Calculated properties

At the BEEF-vdW level, the neutral oxygen interstitial (O_i) in Ag15InSn4 [P4/mmm] (40-atom cell, from the pure elements) (remark: doubtful: it includes the strain energy of another functional's geometry) shows an E_f of 0.0 eV.
At the PBEsol level, a neutral Sn-on-Ge antisite (site 2 of 3) in SnGe3Si10 [Cm] (28-atom cell, from the pure elements) shows an E_f of 0.3 eV.